juangodoyite Na2Cu(CO3)2 in P21/c
functional: DFT (r2SCAN)
bulk modulus: 52 GPa

Cu2NiF6 in C2/m
functional: r²SCAN+U
bulk modulus: 95 GPa

BaCaLaBiO6 in P-1
functional: DFT (r2SCAN)
bulk modulus: 116 GPa

HfTi2Al2 in P4/mbm
functional: DFT (r2SCAN)
bulk modulus: 113 GPa